Calculated properties

Crystal  Case  Functional  Remark  On-site force constant of La (softest direction) [eV/Å²]  On-site force constant of La (intermediate direction) [eV/Å²]  On-site force constant of La (stiffest direction) [eV/Å²]
cubic diamond (C)  substitutional La, zero net charge, N↑ − N↓ = 1  HSE06  rough, as its electronic state depends on the k-points; the force constants are rough  31.8  31.8  61.9